cubic BiSnBaNaO6 [F-43m, cubic]
functional: GGA-PBE
remark: doubtful
average DOS within approximately ±0.2 eV of the Fermi level: 0.241 states/eV per atom

SnGeSb2Te5 [Cm], +1% biaxial strain in the (010) plane
functional: GGA-PBEsol
longest Te bond length in the first coordination shell: 3.346 angstrom
strain component in the direction normal to (010): -0.038 %

trigonal AlCaLiF6 [P-31c, trigonal], (0001) plane strained biaxially by +2%, remaining dimensions unchanged
functional: PBE+D3(BJ)
calculated lowest direct band-gap energy E_dir: 7.377 eV
experiment: unstrained AlCaLiF6 (Li2ZrF6 type, P-31c): band gap = 12.65 eV

monoclinic ZrWS2Te2 [Pm, monoclinic]
functional: r2SCAN+rVV10
average DOS within approximately ±0.4 eV of the Fermi level: 0.283 states/eV per atom

Ba2STe [R-3m]
functional: HSE06@PBE
calculated lowest direct band-gap energy E_dir: 2.683 eV

cubic HgLi3 [Fm-3m, cubic], (110) biaxial strain, ε = +1.6%
functional: GGA-PBEsol
theoretical density: 5.277 g cm⁻³
average nearest-neighbor distance: 2.801 angstrom
min. Hg–1NN distance: 2.804 angstrom
longest Hg bond length in the first coordination shell: 2.853 angstrom
strain component in the direction normal to (110): -1.252 %

rhombohedral Sn2CuAgNi4 [R-3m, rhombohedral], uniaxially strained by +2.25% along [0001]
functional: r2SCAN meta-GGA
average DOS within approximately ±0.2 eV of the Fermi level: 0.493 states/eV per atom

monoclinic Cr8K2O17 [C2/m, monoclinic]
functional: PBE+U
formation energy: -1.98 eV per atom

A7 Sb, uniaxially strained by +1.5% along [11-20]
functional: GGA-PBE
mean transverse strain ε_trans: -0.500 %

monoclinic ordered PtGe0.5Si0.5 [Pm, monoclinic]
functional: GGA-PBE
remark: doubtful: it includes the strain energy of another functional's geometry
formation energy: -0.56 eV per atom

orthorhombic MnY2DyC7 [Cmcm, orthorhombic]
functional: GGA-PBE
formation energy: 0.03 eV per atom

trigonal Pb3Sn2Si3 [P3m1, trigonal]
functional: MACE-MPA-0 (machine-learned potential)
bulk modulus K: 44 GPa

orthorhombic Hf2InLiO6 [Pmm2, orthorhombic], under 6 GPa pressure
functional: GGA-PBEsol
a: 3.508 angstrom
lattice parameter b: 7.910 angstrom
c: 4.740 angstrom
theoretical density: 7.256 g cm⁻³
average nearest-neighbor distance: 1.987 angstrom
min. O–1NN distance: 1.921 angstrom

orthorhombic AlTlPAs [Pmm2, orthorhombic]
functional: PET-OMAD-S (machine-learned potential)
cell volume per atom: 24.8 A^3/atom

rhombohedral AlInO3 [R3, rhombohedral]
functional: SevenNet-l3i5 (machine-learned potential)
cell volume per atom: 11.2 A^3/atom

orthorhombic ordered HgS0.5Se0.5 [Pmn2_1, orthorhombic]
functional: B3LYP
remark: doubtful: it includes the strain energy of another functional's geometry
relative energy vs. Cm ordering: -0.850 meV/atom